Computed values

[r2SCAN] melilite-type Ge2O7Sr2Zn, temperature: 300 K: lattice thermal conductivity within one 100 nm grain (a) = 1.1 W/(m K), lattice thermal conductivity within one 100 nm grain (b) = 1.1 W/(m K), lattice thermal conductivity within one 100 nm grain (c) = 0.87 W/(m K)
[r2SCAN] orthorhombic F4KPr [Pnma, orthorhombic], temperature: 300 K: lattice thermal conductivity within one 100 nm grain (a) = 1.9 W/(m K), lattice thermal conductivity within one 100 nm grain (b) = 3.3 W/(m K), lattice thermal conductivity within one 100 nm grain (c) = 1.2 W/(m K)
[r2SCAN] orthorhombic GaNiS2 [I212121, orthorhombic], temperature: 600 K: lattice thermal conductivity within one 100 nm grain (a) = 1.5 W/(m K), lattice thermal conductivity within one 100 nm grain (b) = 1.5 W/(m K), lattice thermal conductivity within one 100 nm grain (c) = 1.4 W/(m K)
[r2SCAN] orthorhombic MgO5Te2 [Pbcn, orthorhombic], temperature: 600 K: lattice thermal conductivity within one 100 nm grain (a) = 1.5 W/(m K), lattice thermal conductivity within one 100 nm grain (b) = 1.4 W/(m K), lattice thermal conductivity within one 100 nm grain (c) = 1.4 W/(m K)